Calculated properties

When AgCuPdAl (F-43m, no. 216) is calculated with PET-MAD-S 1.6 (machine-learned potential), the energy of formation is -0.31 eV/atom.
When sphalerite zinc selenide (biaxially strained by +1.2% in the (001) plane) is calculated with PBEsol0, the theoretical smallest direct gap is 2.594 eV. As measured, unstrained ZnSe (zincblende, F-43m) has a band gap of 2.67 eV.
We ran PET-MAD-S 1.6 (machine-learned potential) on ZrTi$_{3}$Ge$_{4}$Si$_{4}$ (C2, no. 5) (-1% uniaxial strain parallel to [001]) and found that its volume is 15.5 Å³/atom.
When sodium hexafluoroarsenate (Fm-3m, no. 225) is calculated with AM05, the mean electron mass is 1.01 m_e.